With PET-OMat-S (machine-learned potential), we obtain for AgMo$_{7}$ (#12) an arithmetic mean of the Voigt and Reuss shear moduli of 84.84 GPa and a Young's modulus E in the Hill approximation of 226.1 GPa.
Calculations on ordered Si$_{0.5}$Ge$_{0.5}$ (#156) with Tersoff (force field) yield an arithmetic mean of the Voigt and Reuss shear moduli of 56.40 GPa, a Young's modulus E in the Hill approximation of 138.9 GPa, a C$_{11}$ of 166.6 GPa, a C$_{12}$ of 52.30 GPa, a C$_{13}$ of 39.88 GPa and a C$_{33}$ of 178.8 GPa.
Calculations on PdNa$_{2}$As$_{2}$ (#63) with GGA-PBEsol yield an arithmetic mean of the Voigt and Reuss shear moduli of 12.32 GPa, a Young's modulus E in the Hill approximation of 32.40 GPa, a ν$_{H}$ of 0.315, a longitudinal acoustic velocity (polycrystalline average) of 3.181 km s⁻¹, an isotropic aggregate V$_{S}$ of 1.653 km s⁻¹ and a Debye temperature from elastic constants of 195.8 K.
With MACE-MPA-0 (machine-learned potential), we obtain for PdCoFe$_{2}$ (#38) an arithmetic mean of the Voigt and Reuss shear moduli of 54.37 GPa and a Young's modulus E in the Hill approximation of 146.1 GPa.